Computed values

DFT-r2SCAN gives Hf6ZrTi2 (P6/mmm) an imaginary dielectric function ε_2 (interband only) at 0.5 eV of 63, an imaginary dielectric function ε_2 (interband only) at 0.75 eV of 53, an imaginary dielectric function ε_2 (interband only) at 1 eV of 41, an imaginary dielectric function ε_2 (interband only) at 1.25 eV of 29, an imaginary dielectric function ε_2 (interband only) at 1.5 eV of 24 and an imaginary dielectric function ε_2 (interband only) at 2 eV of 24.
r²SCAN+rVV10 predicts that La₂Os₂Cl (P6₃/mmc, no. 194) has an imaginary dielectric function ε_2 (interband only) at 0.5 eV of 19, an imaginary dielectric function ε_2 (interband only) at 0.75 eV of 26, an imaginary dielectric function ε_2 (interband only) at 1 eV of 19, an imaginary dielectric function ε_2 (interband only) at 1.25 eV of 14, an imaginary dielectric function ε_2 (interband only) at 1.5 eV of 8.9 and an imaginary dielectric function ε_2 (interband only) at 2 eV of 10.
r²SCAN+rVV10 gives BaPtSb (P6₃/mmc, no. 194) an imaginary dielectric function ε_2 (interband only) at 3 eV of 3.9 and an imaginary dielectric function ε_2 (interband only) at 5 eV of 6.1.
DFT-r2SCAN gives La₆Ag₅ (Immm, no. 71) an imaginary dielectric function ε_2 (interband only) at 3 eV of 7.1 and an imaginary dielectric function ε_2 (interband only) at 5 eV of 4.1.
DFT-r2SCAN predicts that Ti₅PdPt₂ (P4̄m2, no. 115) has an imaginary dielectric function ε_2 (interband only) at 0.5 eV of 86, an imaginary dielectric function ε_2 (interband only) at 0.75 eV of 63, an imaginary dielectric function ε_2 (interband only) at 1 eV of 51, an imaginary dielectric function ε_2 (interband only) at 1.25 eV of 42, an imaginary dielectric function ε_2 (interband only) at 1.5 eV of 35 and an imaginary dielectric function ε_2 (interband only) at 2 eV of 20.
DFT-r2SCAN gives ErCu₂Ge₂ (I4/mmm, no. 139) an imaginary dielectric function ε_2 (interband only) at 0.5 eV of 24, an imaginary dielectric function ε_2 (interband only) at 0.75 eV of 28, an imaginary dielectric function ε_2 (interband only) at 1 eV of 30, an imaginary dielectric function ε_2 (interband only) at 1.25 eV of 27, an imaginary dielectric function ε_2 (interband only) at 1.5 eV of 27 and an imaginary dielectric function ε_2 (interband only) at 2 eV of 15.
DFT-r2SCAN predicts that Ag5Ga2Sn2 (P-1) has an imaginary dielectric function ε_2 (interband only) at 0.5 eV of 90, an imaginary dielectric function ε_2 (interband only) at 0.75 eV of 72, an imaginary dielectric function ε_2 (interband only) at 1 eV of 49, an imaginary dielectric function ε_2 (interband only) at 1.25 eV of 39, an imaginary dielectric function ε_2 (interband only) at 1.5 eV of 34 and an imaginary dielectric function ε_2 (interband only) at 2 eV of 26.
DFT-r2SCAN predicts that SrRuIrGa₂ (I4̄m2, no. 119) has an imaginary dielectric function ε_2 (interband only) at 3 eV of 12 and an imaginary dielectric function ε_2 (interband only) at 5 eV of 6.0.
DFT-r2SCAN gives Pd₂InSb (P6̄m2, no. 187) an imaginary dielectric function ε_2 (interband only) at 0.5 eV of 19, an imaginary dielectric function ε_2 (interband only) at 0.75 eV of 23, an imaginary dielectric function ε_2 (interband only) at 1 eV of 34, an imaginary dielectric function ε_2 (interband only) at 1.25 eV of 23, an imaginary dielectric function ε_2 (interband only) at 1.5 eV of 15 and an imaginary dielectric function ε_2 (interband only) at 2 eV of 14.
DFT-r2SCAN gives Y₃In₂Al₄ (C2/m, no. 12) an imaginary dielectric function ε_2 (interband only) at 3 eV of 17 and an imaginary dielectric function ε_2 (interband only) at 5 eV of 6.7.
DFT-r2SCAN gives Sc2CuAg (P4/mmm) an imaginary dielectric function ε_2 (interband only) at 3 eV of 8.3 and an imaginary dielectric function ε_2 (interband only) at 5 eV of 7.9.
DFT-r2SCAN predicts that Sc₃RhAl₃Sn₂ (P6̄2m, no. 189) has an imaginary dielectric function ε_2 (interband only) at 3 eV of 20 and an imaginary dielectric function ε_2 (interband only) at 5 eV of 9.4.
DFT-r2SCAN gives La₂RuInC (P4/mmm, no. 123) an imaginary dielectric function ε_2 (interband only) at 0.5 eV of 45, an imaginary dielectric function ε_2 (interband only) at 0.75 eV of 35, an imaginary dielectric function ε_2 (interband only) at 1 eV of 26, an imaginary dielectric function ε_2 (interband only) at 1.25 eV of 28, an imaginary dielectric function ε_2 (interband only) at 1.5 eV of 26 and an imaginary dielectric function ε_2 (interband only) at 2 eV of 17.
DFT-r2SCAN predicts that La₂AlGe₂ (C2/m, no. 12) has an imaginary dielectric function ε_2 (interband only) at 0.5 eV of 47, an imaginary dielectric function ε_2 (interband only) at 0.75 eV of 33, an imaginary dielectric function ε_2 (interband only) at 1 eV of 24, an imaginary dielectric function ε_2 (interband only) at 1.25 eV of 21, an imaginary dielectric function ε_2 (interband only) at 1.5 eV of 19 and an imaginary dielectric function ε_2 (interband only) at 2 eV of 18.
DFT-r2SCAN gives SrPd₂GaAl (P4/nmm, no. 129) an imaginary dielectric function ε_2 (interband only) at 3 eV of 3.6 and an imaginary dielectric function ε_2 (interband only) at 5 eV of 4.2.
DFT-r2SCAN predicts that MoRh₄ (I4/m, no. 87) has an imaginary dielectric function ε_2 (interband only) at 0.5 eV of 204, an imaginary dielectric function ε_2 (interband only) at 0.75 eV of 124, an imaginary dielectric function ε_2 (interband only) at 1 eV of 96, an imaginary dielectric function ε_2 (interband only) at 1.25 eV of 74, an imaginary dielectric function ε_2 (interband only) at 1.5 eV of 63 and an imaginary dielectric function ε_2 (interband only) at 2 eV of 42.
DFT-r2SCAN gives BaGe (Cmcm, no. 63) an imaginary dielectric function ε_2 (interband only) at 3 eV of 15 and an imaginary dielectric function ε_2 (interband only) at 5 eV of 6.0.
DFT-r2SCAN predicts that CaNiZnSi₂ (I4̄m2, no. 119) has an imaginary dielectric function ε_2 (interband only) at 3 eV of 14 and an imaginary dielectric function ε_2 (interband only) at 5 eV of 7.9.
DFT-r2SCAN gives LaNi₂GaSi (P4/nmm, no. 129) an imaginary dielectric function ε_2 (interband only) at 0.5 eV of 87, an imaginary dielectric function ε_2 (interband only) at 0.75 eV of 39, an imaginary dielectric function ε_2 (interband only) at 1 eV of 20, an imaginary dielectric function ε_2 (interband only) at 1.25 eV of 17, an imaginary dielectric function ε_2 (interband only) at 1.5 eV of 16 and an imaginary dielectric function ε_2 (interband only) at 2 eV of 14.
r²SCAN+rVV10 predicts that PtTe5 (C2/m) has an imaginary dielectric function ε_2 (interband only) at 0.5 eV of 194, an imaginary dielectric function ε_2 (interband only) at 0.75 eV of 135, an imaginary dielectric function ε_2 (interband only) at 1 eV of 55, an imaginary dielectric function ε_2 (interband only) at 1.25 eV of 28, an imaginary dielectric function ε_2 (interband only) at 1.5 eV of 21 and an imaginary dielectric function ε_2 (interband only) at 2 eV of 16.
DFT-r2SCAN gives NiPtCuGa (Pmmm, no. 47) an imaginary dielectric function ε_2 (interband only) at 3 eV of 12 and an imaginary dielectric function ε_2 (interband only) at 5 eV of 6.8.
DFT-r2SCAN predicts that Sc₆RhGa₅ (Cmmm, no. 65) has an imaginary dielectric function ε_2 (interband only) at 0.5 eV of 51, an imaginary dielectric function ε_2 (interband only) at 0.75 eV of 44, an imaginary dielectric function ε_2 (interband only) at 1 eV of 36, an imaginary dielectric function ε_2 (interband only) at 1.25 eV of 36, an imaginary dielectric function ε_2 (interband only) at 1.5 eV of 32 and an imaginary dielectric function ε_2 (interband only) at 2 eV of 21.
DFT-r2SCAN predicts that ordered Hf₀.₂Ti₀.₈Ir (P4/mmm, no. 123) has an imaginary dielectric function ε_2 (interband only) at 3 eV of 22 and an imaginary dielectric function ε_2 (interband only) at 5 eV of 15.
DFT-r2SCAN predicts that Sr2CuP2 (C2/m) has an imaginary dielectric function ε_2 (interband only) at 3 eV of 11 and an imaginary dielectric function ε_2 (interband only) at 5 eV of 6.6.